First-principles data

iron-nickel-phosphorus metallic glass (70 at.% Fe, 10 at.% Ni and 20 at.% P) | r²SCAN (remark: a learned potential made the glass) | ρ: 7.236 g cm⁻³ | ⟨CN⟩: 12.2 | avg. bond length: 2.557 Å | formation energy: -0.122 eV atom⁻¹
amorphous Ge38Sb27Te35 | r2SCAN with HSE06's shift (remark: a learned potential made the glass) | refractive index at 1550 nm: 5.328
amorphous Ta73Hf19La8 oxide | r²SCAN (remark: a learned potential made the glass) | static relative permittivity: 18.7
a-Si0.52Mg0.48Ox | r2SCAN with HSE06's shift (remark: a learned potential made the glass) | calculated Tauc gap: 5.83 eV | refractive index at 633 nm: 1.584
a-Ge–Sb–Se–S (14 at.% Ge, 25 at.% Sb, 26.8 at.% Se and 34.2 at.% S) | HSE (remark: a learned potential made the glass) | calculated band gap excluding tail states: 2.34 eV
a-In–Ge–Te (15 at.% In, 49 at.% Ge and 36 at.% Te) | r2SCAN+rVV10 (remark: a learned potential made the glass) | ρ: 5.634 g cm⁻³ | modulus of elasticity in tension: 40.8 GPa | ⟨CN⟩: 3.42 | avg. bond length: 2.680 Å | formation energy: -0.00654 eV atom⁻¹
a-Si-Ta-Sc-O-N (cation ratio Si:Ta:Sc = 58:31:11, N/(N+O) = 0.3) | r²SCAN (remark: a learned potential made the glass) | formation energy: -2.35 eV atom⁻¹
a-Si–Te–Se (15 at.% Si, 27.2 at.% Te and 57.8 at.% Se) | HSE (remark: a learned potential made the glass) | calculated band gap excluding tail states: 1.88 eV
a-Ta0.74Si0.14Ge0.12Ox | r²SCAN (remark: a learned potential made the glass) | static relative permittivity: 13.9
a-Mg0.5Al0.45Si0.05Ox | HSE (remark: a learned potential made the glass) | calculated band gap including tail states: 4.80 eV
a-Si-Al-Y-O-N (cation ratio Si:Al:Y = 53:35:12, N/(N+O) = 0.25) | r2SCAN+rVV10 (remark: a learned potential made the glass) | ρ: 3.180 g cm⁻³ | modulus of elasticity in tension: 132 GPa | ⟨CN_cation⟩: 4.38 | avg. bond length: 1.846 Å | formation energy: -2.64 eV atom⁻¹
amorphous Sn34Ga33Zn33 oxide | r²SCAN (remark: a learned potential made the glass) | static relative permittivity: 14.5
a-As–Se (44 at.% As and 56 at.% Se) | r2SCAN+D3 (remark: a learned potential made the glass) | calculated band gap excluding tail states: 1.69 eV
amorphous Sn68Si19W13 oxide | r2SCAN+rVV10 (remark: a learned potential made the glass) | ρ: 5.674 g cm⁻³ | modulus of elasticity in tension: 89.1 GPa | ⟨CN_cation⟩: 5.32 | avg. bond length: 1.970 Å | formation energy: -1.98 eV atom⁻¹
a-Ta0.54Si0.25Zr0.21Ox | r2SCAN+rVV10 (remark: a learned potential made the glass) | ρ: 5.904 g cm⁻³ | modulus of elasticity in tension: 82.7 GPa | ⟨CN_cation⟩: 5.31 | avg. bond length: 1.933 Å | formation energy: -3.11 eV atom⁻¹
amorphous aluminum lanthanum yttrium oxide (La/(Al+La+Y) = 0.36, Y/(Al+La+Y) = 0.15) | r2SCAN+rVV10 (remark: a learned potential made the glass) | ρ: 4.718 g cm⁻³ | modulus of elasticity in tension: 94.2 GPa | ⟨CN_cation⟩: 5.45 | avg. bond length: 2.193 Å | formation energy: -3.51 eV atom⁻¹